Calculated properties

rev-vdW-DF2//r2SCAN+rVV10 predicts that the reaction N-H* + HfCp(NMe2)3 → N-Hf(NMe2)3* + CpH (HfCp(NMe2)3 = (cyclopentadienyl)tris(dimethylamido)hafnium) on TiN(111) capped with a complete NH layer in place of the next N layer (0.93 nm² cell) (remark: not checked against measurements) has a reaction energy (from the separated reactants to the adsorbed products) of -0.36 eV, a reaction energy (from the separated reactants to the separated products) of 0.07 eV and a desorption energy of the gaseous product of 0.43 eV.

HSE06-D3(BJ)//r2SCAN+rVV10 predicts that the reaction MoO2(acac)* + H2 → MoHO2* + Hacac on amorphous MoO3 with 4.1 OH per nm² (a model of molybdenum's native oxide), carrying the product of O-H* + MoO2(acac)2 → O-MoO2(acac)* + Hacac (1.46 nm² cell) (remark: not checked against measurements; one patch of a glass that a learned potential made; the precursor's own reaction is doubtful) has a reaction energy (from the separated reactants to the separated products) of 2.09 eV.

HSE06-D3(BJ)//r2SCAN+rVV10 gives the reaction MoOF3* + H2 → MoHOF2* + HF on wurtzite CoO(0001) with 5.7 bridging OH per nm² (a model of cobalt's native oxide), carrying the product of MoOF4 → MoOF3* + F* (1.40 nm² cell) (remark: not checked against measurements; its electronic state is in doubt; the precursor's own reaction is doubtful) a reaction energy (from the separated reactants to the adsorbed products) of 1.38 eV, a reaction energy (from the separated reactants to the separated products) of 1.21 eV and a desorption energy of the gaseous product of -0.17 eV.

r2SCAN+rVV10 predicts that the reaction [C6H6N]* + Al(iBu)3 → iBu* + [C6H6N]Al(iBu)2* (Al(iBu)3 = triisobutylaluminium) at a full inhibitor layer of aniline (bound by aniline → C6H6N* + ½ H2; 1.9 per nm²) on clean Ru(0001) surface (1.57 nm² cell) (remark: not checked against measurements) has a reaction energy (from the separated reactants to the adsorbed products) of -1.41 eV.

rev-vdW-DF2//r2SCAN+rVV10 gives the reaction MoO2Cl2 → MoO2Cl* + Cl* at a full inhibitor layer of aniline (bound by aniline → C6H6N* + ½ H2; 3.7 per nm²) on clean Cu(110) surface (1.08 nm² cell) (remark: not checked against measurements; includes a rearrangement of the surface; the inhibitors move aside, over an unknown barrier) a reaction energy (from the separated reactants to the adsorbed products) of -1.61 eV.

rev-vdW-DF2//r2SCAN+rVV10 gives the reaction MoO2Cl2 → MoO2Cl* + Cl* at a full inhibitor layer of acetic acid (bound by AcOH → C2H3O2* + ½ H2; 5.2 per nm²) on bare cubic TaN(100), distorted (1.54 nm² cell) (remark: not checked against measurements; the ideal slab's distortion is peculiar to this cell) a reaction energy (from the separated reactants to the adsorbed products) of 1.34 eV.

optB88-vdW//r2SCAN+rVV10 gives the reaction MoCl5 → MoCl4* + Cl* at a full inhibitor layer of butanethiol (bound by BuSH → C4H9S* + ½ H2; 5.0 per nm²), less one molecule per cell, on 0.50 ML O/Mo(110) in the (2×1) phase (3-fold hollow sites) (1.82 nm² cell) (remark: not checked against measurements; a product has no bond to the surface, and might desorb; the reference layer relaxed to a lower form) a reaction energy (from the separated reactants to the adsorbed products) of -1.49 eV.

HSE06-D3(BJ)//r2SCAN+rVV10 predicts that the reaction O-[C3H9Si]* + Cu(dmap)2 → O-Cu(dmap)* + [C3H9Si]dmap (Cu(dmap)2 = bis(1-dimethylamino-2-propoxo)copper) at a full inhibitor layer of (dimethylamino)trimethylsilane (bound by SiMe3(NMe2) + H* → SiC3H9* + C2H7N; 2.8 per nm²), less one molecule per cell, on amorphous SiO2 with 4.1 OH per nm² (1.45 nm² cell) (remark: not checked against measurements; one patch of a glass that a learned potential made; the slab has a lower form) has a reaction energy (from the separated reactants to the adsorbed products) of 0.18 eV and a reaction energy (from the separated reactants to the separated products) of 0.77 eV.

r2SCAN+rVV10 gives the reaction [C3H9O3Si]* + HfCl4 → Cl* + [C3H9O3Si]HfCl3* at a full inhibitor layer of trimethoxy(propyl)silane (bound by Si(nPr)(OMe)3 → SiC6H15O3* + ½ H2; 1.4 per nm²), less one molecule per cell, on clean Co(0001) surface (1.47 nm² cell) (remark: not checked against measurements) a reaction energy (from the separated reactants to the adsorbed products) of -2.85 eV.

ωB97M-V//r2SCAN+rVV10 predicts that the reaction Ge-H* + SiH3Cl → Ge-SiH3* + HCl on Si0.5Ge0.5(100)-2×1 surface with one hydrogen atom bonded to each end of every dimer (1.22 nm² cell) (remark: not checked against measurements; one random arrangement of the alloy) has a reaction energy (from the separated reactants to the adsorbed products) of 0.31 eV, a reaction energy (from the separated reactants to the separated products) of 0.51 eV and a desorption energy of the gaseous product of 0.20 eV.

ωB97M-V//r2SCAN+rVV10 gives the reaction O-H* + Hf(MeCp)2Me(OMe) → O-Hf(MeCp)2(OMe)* + CH4 (Hf(MeCp)2Me(OMe) = methoxo(methyl)bis(methylcyclopentadienyl)hafnium) on 4H-SiC(0001) with each outermost Si atom capped by a single OH (0.98 nm² cell) (remark: not checked against measurements; on the hexagonally stacked one of this polytype's two terraces) a reaction energy (from the separated reactants to the adsorbed products) of -1.37 eV, a reaction energy (from the separated reactants to the separated products) of -1.16 eV, a reaction energy (from the separated reactants to the separated products, with the surface annealed) of -1.66 eV and a desorption energy of the gaseous product of 0.21 eV.

rev-vdW-DF2//r2SCAN+rVV10 gives the reaction HfCp(NMe2)3 → Hf(C5H5)(NMe2)2* + NMe2* (HfCp(NMe2)3 = (cyclopentadienyl)tris(dimethylamido)hafnium) on amorphous HfO2 with no terminating surface groups (1.19 nm² cell) (remark: not checked against measurements; one patch of a glass that a learned potential made) a reaction energy (from the separated reactants to the adsorbed products, with the surface annealed) of -3.53 eV.

optB88-vdW//r2SCAN+rVV10 predicts that the reaction Mo(C6H6)2 → Mo(C6H6)* + C6H6 on amorphous TiO2 with 4.1 OH per 100 Å² of surface (1.46 nm² cell) (remark: not checked against measurements; a structure isn't fully relaxed; its electronic state is in doubt; one patch of a glass that a learned potential made) has a reaction energy (from the separated reactants to the adsorbed products) of -0.65 eV.

ωB97M-V//r2SCAN+rVV10 gives the reaction Si-H* + Hf(MeCp)2Me(OMe) → Si-Hf(MeCp)2(OMe)* + CH4 (Hf(MeCp)2Me(OMe) = methoxo(methyl)bis(methylcyclopentadienyl)hafnium) on Si(100)-(2×1) with one Si–NH2 and one Si–H per dimer and all Si–NH2 sites along the same edge of the row (1.18 nm² cell) (remark: not checked against measurements) a reaction energy (from the separated reactants to the separated products) of -0.80 eV and a reaction energy (from the separated reactants to the separated products, with the surface annealed) of -1.00 eV.

HSE06-D3(BJ)//r2SCAN+rVV10 gives the reaction Ru(cymene)(chd·H)* + H2 → RuH(cymene)(chd·H)* + H* (with that H on an atom that held the fragment) on β-Si3N4(0001) with 6.0 OH and 6.0 NH per nm², carrying the product of O-H* + Ru(cymene)(chd) → O-Ru(cymene)(chd·H)* (1.50 nm² cell) (remark: not checked against measurements; a product has no bond to the surface, and might desorb; other bonds change too; the slab has a lower form) a reaction energy (from the separated reactants to the adsorbed products, with the surface annealed) of -0.55 eV.

r2SCAN+rVV10 gives the reaction Mo(NtBu)2(NMe2)2 → C12H29MoN4* + H* (by C-H scission; Mo(NtBu)2(NMe2)2 = bis(tert-butylimido)bis(dimethylamido)molybdenum) on OH-terminated disordered RuO2 layer on Ru(0001) at 3.8 OH/nm², modelling native ruthenium oxide (1.57 nm² cell) (remark: not checked against measurements; one patch of a glass that a learned potential made) a reaction energy (from the separated reactants to the adsorbed products, with the surface annealed) of -3.04 eV.